- m-zirconia, N-on-O substitution, oxygen site having 3 zirconium neighbours, mean distance 2.09 Å, excess of spin-up over spin-down worth 0 μB at charge +3 and 1 μB at charge +2, charge +3 relaxed to a metastable form: DD-r2SCAN (remark: one charge is never the lowest (negative U); a lower electronic state was found; such values missed their lab check) Franck–Condon shift dFC in charge state +3, from the geometry of charge state +2 1.26 eV, Huang–Rhys factor S for relaxation in charge state +3 from the geometry of charge state +2 29, effective vibrational quantum ħΩ at charge +3 along the generalized coordinate Q between charge states +3 and +2 38 meV, Franck–Condon shift dFC in charge state +2, from the geometry of charge state +3 1.48 eV, Huang–Rhys factor S for relaxation in charge state +2 from the geometry of charge state +3 32, effective vibrational quantum ħΩ at charge +2 along the generalized coordinate Q between charge states +3 and +2 42 meV
- Ru(0001) (clean), band of the rock of CH3 bonded to C (mixed with the wag of CH2 bonded to C and Zn; the 2nd highest in wavenumber of 4 such; one mode per cell) at the reacting site before the step ZnEt* → Zn* + Et* (earlier: ZnEt2 dissociates at its bond to Et), computational cell 1.0 nm² in area: r2SCAN+rVV10 band composition (share of the assigned motion) 48 %